First-principles data

[optB88-vdW//r²SCAN+rVV10] Ru(0001), with a quarter layer of O in hcp hollows (2×2), H2 adsorbed, 1.01 nm² cell (remark: not checked against measurements): non-dissociative adsorption energy (negative if bound) = -0.46 eV
[r²SCAN+rVV10] clean (100)-oriented TiN surface, (1-ethyl-1,4-cyclohexadiene)(ethylbenzene)ruthenium adsorbed, 1.16 nm² supercell (remark: not checked against measurements; a lower, reacted state exists; crowded by its periodic images): non-dissociative adsorption energy (negative if bound) = -1.24 eV
[RPBE//r²SCAN+rVV10] clean W(110) surface, H2O adsorbed on a full inhibitor layer of aniline (bound by aniline → C6H6N* + ½ H2; 2.0 per nm²), 1.48 nm² supercell (remark: r2SCAN+rVV10 missed its lab check on layers' densities and losses; includes a rearrangement of the surface): non-dissociative adsorption energy (negative if bound) = -0.27 eV
[rev-vdW-DF2//r²SCAN+rVV10] amorphous RuO2 film on Ru(0001) bearing 3.8 OH/nm² (model of the native oxide on Ru), MoOF4 adsorbed, 1.57 nm² supercell (remark: not checked against measurements; a structure isn't fully relaxed; its electronic state is in doubt; one patch of a glass that a learned potential made; the reference surface relaxed to a lower form): non-dissociative adsorption energy (negative if bound) = -1.78 eV
[rev-vdW-DF2//r²SCAN+rVV10] methylated amorphous SiO2 with 2.8 Si-CH3/nm² and 1.4 OH/nm² (model of SiOCH), 1-octanethiol adsorbed, 2.90 nm² supercell (remark: not checked against measurements; one patch of a glass that a learned potential made; the slab may have a lower form): non-dissociative adsorption energy (negative if bound) = -0.84 eV
[r²SCAN+rVV10] amorphous Al2O3 with 7.2 OH per nm², TiCl4 adsorbed, 1.11 nm² cell (remark: not checked against measurements; one patch of a glass that a learned potential made; the slab has a lower form): non-dissociative adsorption energy (negative if bound) = -1.60 eV
[r²SCAN+rVV10] a-TiO2 with an OH site density of 4.1 sites/nm², tricarbonyl(trimethylenemethane)ruthenium adsorbed on a full inhibitor layer of ethanol (bound by EtOH + OH* → C2H5O* + H2O; 4.1 per nm²), 1.46 nm² supercell (remark: not checked against measurements; one patch of a glass that a learned potential made): non-dissociative adsorption energy (negative if bound) = -0.70 eV
[ωB97M-V//r²SCAN+rVV10] amorphous Si3N4, surface groups: 4.3 NH2/nm² + 4.3 NH/nm², (cyclopentadienyl)tris(dimethylamido)hafnium adsorbed on a full inhibitor layer of acetic acid (bound by AcOH + NH2* → C2H3O2* + NH3; 4.3 per nm²), 1.16 nm² supercell (remark: not checked against measurements; one patch of a glass that a learned potential made; the slab has a lower form): non-dissociative adsorption energy (negative if bound) = -1.00 eV
[optB88-vdW//r²SCAN+rVV10] clean Mo(110) surface, tricarbonyl(cycloheptatriene)molybdenum adsorbed on a full inhibitor layer of acetylacetone (enol) (bound by Hacac → C5H7O2* + ½ H2; 3.3 per nm²), 1.54 nm² supercell (remark: not checked against measurements): non-dissociative adsorption energy (negative if bound) = -0.81 eV
[ωB97M-V//r²SCAN+rVV10] a-HfO2 with an OH site density of 6.7 sites/nm², HfCl4 adsorbed on a full inhibitor layer of ethanethiol (bound by EtSH + OH* → C2H5S* + H2O; 3.3 per nm²), less one molecule per cell,, 1.19 nm² supercell (remark: not checked against measurements; includes a rearrangement of the surface; one patch of a glass that a learned potential made): non-dissociative adsorption energy (negative if bound) = -2.34 eV
[r²SCAN+rVV10] bare Cu(111), tricarbonyl(trimethylenemethane)ruthenium adsorbed on a full inhibitor layer of 1-hexyne (bound by BuCCH → C6H9* + ½ H2; 6.1 per nm²), 1.48 nm² cell (remark: not checked against measurements): non-dissociative adsorption energy (negative if bound) = -0.31 eV